* C15 NbCo2 [Fd-3m], Ti substituting for Nb, 1 in 8: optB86b-vdW density of states N(E) averaged over approximately E$_F$ ± 0.4 eV 1.584 states/eV per atom, spin polarization ratio near the Fermi energy -2.59 %, total spin moment m$_s$ of the cell 1.68 μ_B, largest on-site spin moment 0.116 μ_B
* Sn3Ge [P-4m2]: PBE density of states N(E) averaged over approximately E$_F$ ± 0.4 eV 0.119 states/eV per atom, mixing energy relative to Ge and Sn in the Fd$\bar{3}$m structure 34.87 meV per atom
* Ta6AlSiC4 [P-6m2], N substituting for C (site 1 of 2), 1 in 16: PBEsol density of states N(E) averaged over approximately E$_F$ ± 0.4 eV 0.331 states/eV per atom
* elemental ruthenium: LDA density of states N(E) averaged over approximately E$_F$ ± 0.4 eV 0.842 states/eV per atom
* LaCu2In [Fm-3m], neutral La vacancy, 32-atom cell: PBEsol density of states N(E) averaged over approximately E$_F$ ± 0.4 eV 0.515 states/eV per atom
* Pt$_2$Pd$_2$Te$_7$S [P3m1], pair in the far arrangement: PW91 density of states N(E) averaged over approximately E$_F$ ± 0.4 eV 0.434 states/eV per atom
* TaWCN [Pmm2]: RPBE density of states N(E) averaged over approximately E$_F$ ± 0.4 eV 0.095 states/eV per atom
* tin silicide (SnSi$_7$) [P3m1], neutral Sn monovacancy, cell size N$_{atoms}$ = 32: GFN1-xTB (tight binding) density of states N(E) averaged over approximately E$_F$ ± 0.4 eV 0.323 states/eV per atom
* Ti2TaVSi4 [Pmm2]: r2SCAN density of states N(E) averaged over approximately E$_F$ ± 0.4 eV 0.503 states/eV per atom
* lithium magnesium osmium oxide (LiMgOs$_2$O$_6$) [R32]: PBEsol density of states N(E) averaged over approximately E$_F$ ± 0.4 eV 0.545 states/eV per atom
* Sn$_4$S$_7$Te [P3m1], Al substitutional on Sn (site 4 of 4), 6.25% Al-doped: r2SCAN+D3(BJ) density of states N(E) averaged over approximately E$_F$ ± 0.4 eV 0.199 states/eV per atom
* strontium copper phosphide (Sr$_2$Cu$_6$P$_5$) [Fmmm], As substitutional on P (site 3 of 3), sublattice concentration 1/10: r2SCAN density of states N(E) averaged over approximately E$_F$ ± 0.4 eV 0.203 states/eV per atom
* skutterudite cobalt triphosphide, Te substitutional on P, 8.33% Te-doped: PBE (remark: doubtful) density of states N(E) averaged over approximately E$_F$ ± 0.4 eV 0.265 states/eV per atom
* C15 YIr2 [Fd-3m]: LAK density of states N(E) averaged over approximately E$_F$ ± 0.4 eV 0.746 states/eV per atom
* niobium vanadium carbide (NbVC) [P3m1]: TPSS (remark: doubtful: the average over energy may be far from the value at the Fermi level itself, and can even change the other way) density of states N(E) averaged over approximately E$_F$ ± 0.4 eV 0.599 states/eV per atom
* TaMoSSe$_3$ [P3m1]: LDA (remark: doubtful) density of states N(E) averaged over approximately E$_F$ ± 0.4 eV 0.375 states/eV per atom
* RuCuAl4 [I422]: PBEsol density of states N(E) averaged over approximately E$_F$ ± 0.4 eV 0.490 states/eV per atom
* tantalum niobium carbide (TaNbC$_2$) [P$\bar{6}$m2]: PBE density of states N(E) averaged over approximately E$_F$ ± 0.4 eV 0.764 states/eV per atom, Voigt–Reuss–Hill shear modulus 116.9 GPa, E$_{Hill}$ 307.9 GPa, C$_{11}$ 482.2 GPa, C$_{12}$ 165.1 GPa, C$_{13}$ 137.9 GPa
* strontium palladium arsenide (SrPd$_2$As$_2$) [I4/mmm]: PBE density of states N(E) averaged over approximately E$_F$ ± 0.4 eV 0.438 states/eV per atom
* copper cadmium tin oxide (Cu$_2$CdSnO$_4$) [P312]: PBE (remark: doubtful) density of states N(E) averaged over approximately E$_F$ ± 0.4 eV 0.173 states/eV per atom
* WVS4 [P-6m2]: PBE+D3(BJ) density of states N(E) averaged over approximately E$_F$ ± 0.4 eV 0.296 states/eV per atom, spin polarization ratio near the Fermi energy -19.15 %, largest on-site spin moment 0.606 μ_B
* zirconium titanium nitride (ZrTiN$_2$) [R$\bar{3}$m], W substitutional on Ti, sublattice concentration 1/7: PBE density of states N(E) averaged over approximately E$_F$ ± 0.4 eV 0.414 states/eV per atom
* hafnium tin telluride (HfSn$_3$Te$_8$), atomically thin sheet: LDA density of states N(E) averaged over approximately E$_F$ ± 0.4 eV 0.500 states/eV per atom
* α-SnO [P4/nmm], Sb substituting for Sn, under +0.5% of biaxial strain in the (001) plane, 12.5% Sb: PBE+D3(BJ) density of states N(E) averaged over approximately E$_F$ ± 0.4 eV 0.118 states/eV per atom
* W-Mo-Al compound WMoAl$_{10}$ [P312]: PBE density of states N(E) averaged over approximately E$_F$ ± 0.4 eV 0.193 states/eV per atom
* rock-salt columbium carbide: r2SCAN (remark: doubtful) density of states N(E) averaged over approximately E$_F$ ± 0.4 eV 0.369 states/eV per atom
* Ba$_4$Sn$_2$TiNbO$_{12}$ [I4/mmm]: r2SCAN density of states N(E) averaged over approximately E$_F$ ± 0.4 eV 0.106 states/eV per atom
* rhenium molybdenum tungsten sulfide (ReMoW$_2$S$_8$), atomically thin sheet: PBEsol density of states N(E) averaged over approximately E$_F$ ± 0.4 eV 0.261 states/eV per atom
* Au [Fm-3m]: PW91 density of states N(E) averaged over approximately E$_F$ ± 0.4 eV 0.313 states/eV per atom
* zirconium tantalum carbide (ZrTa$_2$C$_3$) [P$\bar{3}$m1], neutral Ta monovacancy, cell size N$_{atoms}$ = 24: r2SCAN density of states N(E) averaged over approximately E$_F$ ± 0.4 eV 0.222 states/eV per atom
* hafnium silicon telluride, atomically thin sheet, +0.5% in-plane biaxial strain: r2SCAN+rVV10 (remark: doubtful) density of states N(E) averaged over approximately E$_F$ ± 0.4 eV 0.243 states/eV per atom
* hafnium scandium boride (HfScB$_4$) [Immm]: WC density of states N(E) averaged over approximately E$_F$ ± 0.4 eV 0.195 states/eV per atom